Computed values

We ran r²SCAN+U on the (10-10) surface of FePtSbO6 (P-31c) (ending in half a plane of Fe2O4 over PtSbO4) and found that its outer atoms move out from slab middle (O) is 0.00 Å and its outer atoms move out from slab middle (Fe) is -0.36 Å.

When the (11-1) surface of TiGeSi (C2/c) (top layer Ge, then Si) is calculated with DFT (r2SCAN), the tensile surface stress averaged over directions is 1.9 N/m.

When the (011) surface of triclinic BiNbO4 (top layer O, then O and O, from the bulk band edges) is calculated with hybrid DFT (HSE06), the electron affinity is 4.2 eV.

We ran DFT (r2SCAN) on the (112) surface of Y2NiIr4Si3 (P-4m2) (ending in IrSi over Y2NiIr2Si) and found that its work function is 4.4 eV.

When the In_Ca defect in CaIn2S4 (Cccm) is calculated with hybrid DFT (HSE06), the transition level above valence band (+1/0) is 1.53 eV, the transition level below conduction band (+1/0) is 1.57 eV, the transition level above valence band (0/-1) is 1.59 eV and the transition level below conduction band (0/-1) is 1.52 eV.

When N on O's site in Sr2MgUO6 (P21/c) (site 4e at 0.18 0.21 0.46, in the growth that favours it most) is calculated with r²SCAN with HSE06 band edges (remark: further charges may be stable), the formation energy with Fermi level at valence band top (charge +3) is 0.67 eV, the formation energy with Fermi level at valence band top (charge +2) is 1.06 eV, the formation energy with Fermi level at valence band top (charge +1) is 2.42 eV, the formation energy with Fermi level at valence band top (charge 0) is 3.76 eV and the formation energy with Fermi level at valence band top (charge -1) is 5.69 eV.

When the (010) surface of orthorhombic CrVO4 (top layer half a layer of Cr, then 2 O, from the bulk band edges) is calculated with hybrid DFT (HSE06), the electron affinity is 5.2 eV.

We ran hybrid DFT (HSE06) on the (110) surface of SrLaO2(O2) (Cm) (top layer La, then O, from the bulk band edges) and found that its ionization energy is 3.4 eV.

When the C_N–S_N complex in c-BN is calculated with PBE0, the transition level above valence band (+1/0) is 0.93 eV.

We ran hybrid DFT (HSE06) on the C_Al–Hf_Al complex in sapphire (Al2O3) (remark: C_Al–Hf_Al(-2) has rearranged away from the named sites; C_Al–Hf_Al(-3) has rearranged away from the named sites; the host may rearrange around C_Al–Hf_Al(-3)) and found that its transition level above valence band (-2/-3) is 6.18 eV and its transition level below conduction band (-2/-3) is 1.93 eV.

We ran hybrid DFT (HSE06) on the (010) surface of Ti3O3N2 (Cmcm) (top layer 2 O, then 2 Ti, from the bulk band edges) and found that its electron affinity is 4.5 eV.

When the Zn_W defect in Zn2WO4 (C2/c) (optimal growth conditions for forming the defect) is calculated with r²SCAN with HSE06 band edges (remark: further charges may be stable), the formation energy with Fermi level at valence band top (charge 0) is 2.43 eV, the formation energy with Fermi level at valence band top (charge -1) is 3.66 eV and the formation energy with Fermi level at valence band top (charge -2) is 4.85 eV.

We ran hybrid DFT (HSE06) on the Cd_Ga–V_Ga complex in zinc-blende GaP (remark: Cd_Ga–v_Ga(0) can rearrange into a lower defect; the host may rearrange around Cd_Ga–v_Ga(0); Cd_Ga–v_Ga can rearrange into a lower defect; v_Ga can rearrange into a lower defect) and found that its binding energy (positive if they attract) (Fermi level at the valence band's top) is 1.88 eV and its binding energy (positive if they attract) (between neutral defects) is 1.88 eV.

We ran hybrid DFT (HSE06) on the Mn_Te defect in TeO2 (Fdd2) and found that its transition level above valence band (-1/-2) is 2.12 eV and its transition level below conduction band (-1/-2) is 2.28 eV.

We ran DFT (r2SCAN) on a disordered solid solution of Ti0.733Ta0.267C (Fm-3m) and found that its formation energy is -1.0 eV/atom.

As measured, InAs (F-43m) has a surface energy of 0.43 J/m² (single crystal, (110) face, indentation). When the (110) surface of rock-salt InAs (Fm-3m) (ending in half a plane of InAs over InAs) is calculated with DFT (r2SCAN), the surface energy is 0.5 J/m2.

We ran DFT (r2SCAN) on the (110) surface of RhIn2 (P4/mmm) (top layer half a layer of In, then Rh) and found that its work function is 3.9 eV.

We ran hybrid DFT (HSE06) on the (010) surface of SmBS3 (Pna21) (ending in S over S, from the bulk band edges) (remark: 4f levels left out) and found that its electron affinity is 3.5 eV.

We ran hybrid DFT (HSE06) on Cl on O's site in 2H-YCuO2 (P63/mmc) and found that its transition level above valence band (+1/0) is 2.63 eV, its transition level below conduction band (+1/0) is 1.31 eV, its transition level above valence band (0/-1) is 2.84 eV and its transition level below conduction band (0/-1) is 1.10 eV.

We ran hybrid DFT (HSE06) on the S_Cl defect in tetragonal BiOCl (P4/nmm) (remark: further charges may be stable) and found that its transition level above valence band (+3/+1) is 1.30 eV, its transition level below conduction band (+3/+1) is 2.28 eV, its transition level above valence band (+1/-1) is 1.48 eV and its transition level below conduction band (+1/-1) is 2.10 eV.

We ran r²SCAN+rVV10 with HSE06 band edges on the Se_S defect in ordered GeSe0.5S0.5 (Pmc2_1) (optimal growth conditions for forming the defect) and found that its formation energy with Fermi level in mid gap is 0.07 eV.

When migration of the chlorine interstitial in diamond-cubic C (1- charge state) is calculated with CCSD(T) embedded in RPA+ (remark: The program warned of excitonic_instability at the lowest form or on the highest hop, so an electronic state may not be the lowest; At the highest saddle the closed shell isn't the lowest electronic state; If the spin changes on the way, to 2 unpaired electrons, the barrier in r2SCAN could be as low as 2.56 eV; If the spin changes on the way, to 2 unpaired electrons, the barrier in HSE06 could be as low as 2.89 eV; HSE06's own value at that k-point differs by 0.39 eV from that with the cell's usual sampling, so the defect's levels disperse or its state differs; not checked against measurements), the migration barrier (in all three dimensions) is 2.81 eV.

When a neutral Se vacancy in SiAs4Se8 (F-43m) (site 16e at 0.62 0.62 0.62, Se-rich) is calculated with r²SCAN+rVV10, the formation energy is 1.2 eV.

We ran DFT (r2SCAN) on the (201) surface of Hf4C3O (Cmmm) (top layer Hf4C3O, then Hf4C3O) and found that its outer atoms move out from slab middle (Hf) is -0.11 Å, its outer atoms move out from slab middle (O) is -0.09 Å and its outer atoms move out from slab middle (C) is 0.02 Å.